When selenium incorporated on the bromine sublattice in C₂NH₈Br (#11) (1-in-4 replacement) is calculated with rVV10, the total magnetic moment per cell is 1 μ_B and the highest spin moment of any atom is 0.487 μ_B.

We ran HSE06 hybrid DFT on strontium incorporated on the barium sublattice in BaMg₂AgGa (#107) (1-in-5 replacement) and found that its DOS near E_F (about ±0.4 eV) is 0.501 states/eV per atom.

We ran HSE06+D3(BJ) on a sheet of NdBr3 (Cmcm) (1 layer) and found that its ionization potential is 7.61 eV.

When TiPtSi₂ (#31) is calculated with r2SCAN meta-GGA, the atomic volume is 14.4 A^3/atom.

When tungsten incorporated on the molybdenum sublattice (8-fold site) in a sheet of MoSTe (1-in-12 replacement) is calculated with GGA-PBEsol, the substitution energy is 0.44 eV.

We ran MACE-MPA-0 (machine-learned potential) on Mn₃Fe₃Co₅Si₅ (#160) and found that its elastic modulus C44 is 98.24 GPa, its highest Gamma-point phonon wavenumber of the calculated cell is 352.5 cm⁻¹, its ν (Hill average) is 0.258, its longitudinal sound speed in the polycrystalline material is 6.832 km s⁻¹, its isotropic aggregate V_S is 3.902 km s⁻¹ and its elastic Debye temperature θ_D is 584.5 K.

When a (100) slab of ZrVSe₄ (#4) (11.1 Å slab) is calculated with HSE06 hybrid DFT, the calculated E_g is 0.00 eV.

When tungsten incorporated on the molybdenum sublattice (next to 8 Mo and 4 Ru) in Mo₅Ru₈Co (#8) (1-in-15 replacement) is calculated with r2SCAN+rVV10, the DOS near E_F (about ±0.4 eV) is 0.948 states/eV per atom.

We ran HSE06 hybrid DFT on the (100) surface of Zn5SeTe4 (I-4m2) (4.2 Å film) and found that its mean nearest-neighbour distance is 2.526 Å, its vertical distance between the film's topmost and bottommost nuclei is 2.805 Å and its minimum atomic pair distance r_min is 2.377 Å.

We ran GGA-PBEsol on a (100) slab of ordered ZrIn₀.₅Al₀.₅ (#119) (4.1 Å slab) and found that its E_surf is 1.65 J m⁻².

We ran HSE06 hybrid DFT on Y2ScGa3O9 (P63) and found that its ρ is 5.410 g/cc, its mean nearest-neighbour distance is 1.984 Å, its lattice parameter along the a axis is 5.920 Å, its unit cell dimension c is 11.65 Å, its average distance from Y to its 7 nearest neighbors is 2.303 Å and its average distance from Sc to its 7 nearest neighbors is 2.223 Å.

When indium incorporated on the gold sublattice (site 2 of 3) in BaAu₁₂ (#12) (1-in-24 replacement) is calculated with TM (remark: doubtful: it includes the strain energy of another functional's geometry), the substitution energy is -0.51 eV.